{"compound": "tetragonal ZnSc₂SiO₆", "space_group": "#87", "method": "r2SCAN+D3(BJ)", "CBM effective mass [m0]": 1.35}
{"compound": "Tl6FeO4", "space_group": "P63mc", "method": "PBE+U", "lattice constant a [angstrom]": 11.19, "unit-cell edge length c [angstrom]": 5.547}
{"compound": "trigonal ZrTaWN₃", "space_group": "#156", "system": "20 GPa", "method": "r2SCAN meta-GGA", "lattice constant a [angstrom]": 3.080, "unit-cell edge length c [angstrom]": 7.549, "D_calc [g cm⁻³]": 13.34, "average nearest-neighbor distance [angstrom]": 2.154, "shortest W–neighbor distance in the first coordination shell [angstrom]": 2.124, "distance from tungsten to the furthest atom in its first coordination sphere [angstrom]": 2.183}
{"compound": "hcp Sc", "space_group": "P63/mmc", "system": "at 6 GPa", "method": "DFT (PBEsol)", "calculated bandgap [eV]": 0.00, "experimental value": "Sc (P63/mmc) at ambient pressure: band gap 0 eV (a metal, no gap)"}